The band of the torsion of OH bonded to Si (one mode per cell) at the reacting site before the step Hf-O-H* + SiMe3(NMe2) → Hf-O-SiMe3* + HNMe2 (earlier: HfCl4 binds at O-H and loses Cl as HCl, then H2O replaces the grafted group's Cl with OH, releasing HCl (three times)) on OH-terminated α-cristobalite SiO<sub>2</sub>(101) with 4.9 single Si-OH groups per nm² (A<sub>cell</sub> = 1.6 nm²) was studied in rev-vdW-DF2 (remark: such values missed their lab check in r2SCAN+rVV10), where its band position (harmonic approximation) equals 799 cm-1.